First-principles data

vdW-DF3-opt2 run on CaGeO3 (R-3), (11-20) facet, 7.7 Å thick layer finished: ionization potential (IP) = 6.20 eV
DFT (PBEsol) run on potassium silver nickel bromide K2AgNiBr6 (R-3) finished: volume per atom = 26.7 Å³/atom
DFT (PBEsol) run on Al3AsSb2 (I-4m2), (100) facet, 8.5 Å thick layer finished: specific surface energy = 0.65 J/m2
r2SCAN meta-GGA run on scandium rhodium cobalt carbide ScRh2CoC (P4/mmm), Pd_Rh defect, site fraction 1/12 finished: electronic DOS in a window of about ±0.4 eV centered on the Fermi energy = 0.396 states/eV per atom